We ran HSE06 on Al3In5P8 in C2/m (remark: doubtful: it includes the strain energy of another functional's geometry) and found that its energy of mixing ΔE$_{mix}$ (reference states: AlP and InP, both in space group P63/mmc) is 54.19 meV/atom.